According to r2SCAN, CuMoO4-III (P-1) (-4.5% biaxial strain in the (010) plane) (remark: not the ground state; without LO-TO splitting) has a highest phonon wavenumber at q = 0 (without LO–TO splitting) of 893 cm^-1. According to PBEsol, F2 Nb1 O8 Ta1 Zr2 (P2, #3) (+2.25% isotropic strain within the (001) plane) has a calculated minimum direct energy gap of 3.203 eV. According to MACE-MPA-0 (machine-learned potential), Sn1 Te4 Y2 (C2/m, #12) has a volume per atom of 36.1 A^3/atom. At the SOGGA level, Mo3 Pt2 W3 (P4̄m2, #115) shows a density of states N(E) averaged over approximately EF ± 0.2 eV of 0.787 states/eV per atom.